## MnNBr [Pmmn]
r2SCAN+rVV10 results
magnetic moment: 1.00 μB/atom

## SbAs7 [R3, No. 146]
r2SCAN+rVV10 results
magnetic moment: 0.00 μB/atom